Computed values

La₆GeTe₃S₂ [C2/m], I_Te (site 2 of 2), substitution level 1/9 by r2SCAN meta-GGA -> unit cell dimension a 7.574 Å, lattice constant b 13.09 Å, unit-cell edge length c 7.869 Å, average nearest-neighbor distance at the 6-coordinate dopant site 3.369 Å, change in average atomic volume 0.138 %
Ti₅Ru₄Rh [P4/mmm] by DFT (PBEsol) (remark: without LO-TO splitting) -> highest-frequency Γ mode without LO–TO splitting 361 cm^-1
SrZnOTe(112̄0) surface [P6₃mc], 6.2 Å thick by r2SCAN meta-GGA -> conduction band minimum below the vacuum level 2.1 eV
Ti₂Co₃Si [P6₃/mmc], Zr_Ti, substitution level 1/12 by DFT (PBEsol) -> substitutional energy 0.1 eV
In₂Ga₂Se₃Te [Pm], two-dimensional (2D) nanosheet, thickness 1 layer by rVV10 (remark: doubtful) -> E_vac − E_VBM 6.0 eV
LaAuBi [P6₃/mmc], V_Au⁰, 36 atoms/cell by r2SCAN meta-GGA -> average outward displacement of the defect's nearest neighbors -0.101 Å, maximum atomic displacement in the host lattice 0.119 Å
NbTe₅ [Cmcm], two-dimensional (2D) nanosheet, 2 layers thick by rVV10 -> work function 4.4 eV
GaGeO3 [P-31m], Al substituting for Ga, 1 in 6 by DFT (PBEsol) -> substitutional energy -3.0 eV
Pb₅STe₄ [C2/m] by PET-OMat-S (machine-learned potential) -> atomic volume 34 Å³ per atom
La₃FeC₃(110) surface [Cmcm], 13.4 Å thick by HSE03 (remark: doubtful) -> work function 2.6 eV
Mn₃FeB₂C₂ [Pm] by r2SCAN meta-GGA -> E_f 0.0 eV atom⁻¹
stannite Zn₂CuGaSe₄ [I4̄2m] by DFT (PBEsol) -> C44 40.27 GPa, polycrystalline Poisson's ratio ν (Hill average) 0.312, longitudinal sound velocity vl (polycrystalline) 4.442 km s⁻¹, vt (polycrystal) 2.321 km s⁻¹, Debye temperature from elastic constants 275.9 K